{"formula": "the reaction Ir(cyclo[CCH2CH2CHCHCH2CH2CH])* → Ir* + cyclo[CCH2CH2CHCHCH2CH2CH]* on Ir(111) precovered with 3.9 C per nm²", "case": "1.03 nm² cell", "xc": "optB88-vdW//rev-vdW-DF2", "remark": "the same calculation in rev-vdW-DF2 missed its lab check on clean surfaces' barriers; the layer rearranges into a higher form than its reference, and a lower one may exist; the search may have missed a lower arrangement of the layer; a lower path may have been missed; DFT didn't follow the whole path", "energy barrier for the surface reaction from the adsorbed initial state [eV]": 2.29, "reverse barrier referenced to the products adsorbed separately [eV]": 0.68}
{"formula": "silicon (Si)", "case": "Sc_Si, lowest-energy configuration for each charge state", "xc": "HSE06", "algebraically smallest eigenvalue of P_ij, the elastic dipole tensor, in the +1 charge state with E_F at the valence-band edge (positive if the crystal expands) [eV]": -10.3, "elastic dipole tensor, middle principal component, q = +1, E_F at VBM, positive if the defect expands the lattice [eV]": 9.5, "largest eigenvalue of the defect force-dipole tensor at charge +1, with the Fermi level at the valence band edge (positive when the defect expands the lattice) [eV]": 9.5}